Simulation summary

Calculations on Pb₂FeSbO₆ (#225) with r²SCAN (remark: not the ground state) yield a conduction-band effective mass of 0.54 m_0. With LDA, we obtain for SnCd₅S₂Se₄ (#12) (using the SnGe₅S₂Se₄ cell parameters) a theoretical band-gap energy of 0.00 eV. With r²SCAN-L, we obtain for KYIn₂I₆ (#146) (remark: doubtful) a conduction-band effective mass of 1.81 m_0. With r²SCAN+rVV10, we obtain for HNiS2 (Pmn21) (on the lattice of HRhS2) a N(E) within ~0.2 eV of EF of 0.362 states/eV per atom. Calculations on C₄H₃ClN₂ (#14) with ωB97X yield a theoretical band-gap energy of 9.58 eV. Calculations on CsBH2F2 (P1) with LDA yield a volume of 15.3 A^3/atom. Calculations on Os4Ni5 (I4/mmm) with r²SCAN yield an E_f of 0.19 eV atom⁻¹. Calculations on TaCrIr₆ (#123) with SevenNet-l3i5 (machine-learned potential) yield a GH of 142.1 GPa, an E_Hill of 371.9 GPa, a single-crystal elastic constant C11 of 538.2 GPa, a single-crystal elastic constant C12 of 178.1 GPa, a single-crystal elastic constant C13 of 250.9 GPa and a single-crystal elastic constant C33 of 474.3 GPa. With PBEsol, we obtain for VWHf₂C₄ (#166) an E_f of -0.61 eV atom⁻¹. With r²SCAN, we obtain for Ag₂Al (#65) ([010] axis strained uniaxially by +1%) a N(E) within ~0.2 eV of EF of 0.238 states/eV per atom, a strain-induced change in total energy of 0.402 meV atom⁻¹ and a tension-positive uniaxial stress of 0.370 GPa. With HSE06+D3(BJ), we obtain for PoBiBr (#156) a theoretical band-gap energy of 1.03 eV. Calculations on ScHfAs (#129) with HSE06 yield a theoretical band-gap energy of 0.00 eV. With TM, we obtain for ScNiO3 (R-3c) a theoretical band-gap energy of 0.00 eV. With PBEsol, we obtain for LaAg₄Al₃ (#166) (using the LaPd₄Al₃ cell parameters) a N(E) within ~0.2 eV of EF of 0.372 states/eV per atom. Calculations on Ge₃Si₆C (#44) (using the Sn₃Si₆C cell parameters) with optB86b-vdW yield a theoretical band-gap energy of 0.00 eV. Calculations on hexagonal Pm₂O₃ with MACE-MPA-0 (machine-learned potential) yield a volume of 15.2 A^3/atom.